Task: estimate the r2SCAN+rVV10 result for Nb substituting for Cr in Ba2ZrCrO6 (Fm-3m) (1 in 4).
Answer: density of states within about 0.4 eV of the Fermi level 0.230 states/eV per atom, spin polarisation near the Fermi level 99.97 %, net spin moment of the cell 7 μB and largest spin moment on one atom 2.099 μB

Task: estimate the PBEsol result for Ag substituting for W in D019 WIr3 (P63/mmc) (1 in 6).
Answer: density of states within about 0.4 eV of the Fermi level 0.574 states/eV per atom

Task: estimate the TM result for Rh6NbZr (P63/mmc, No. 194).
Answer: density of states within about 0.4 eV of the Fermi level 0.816 states/eV per atom

Task: estimate the r2SCAN result for the point defect Au_Co in AgCoRuNb (Pmmm, No. 47) (site fraction 1/8).
Answer: density of states within about 0.4 eV of the Fermi level 0.565 states/eV per atom, spin polarisation near the Fermi level -15.04 %, net spin moment of the cell 6.699 μB and largest spin moment on one atom 1.644 μB